DFT results

DFT-HSE06 run on monoclinic Ba2BiSbO6, (001) face, outermost layer half a layer of Bi, subsurface O, from the bulk band edges finished: electron affinity = 1.0 eV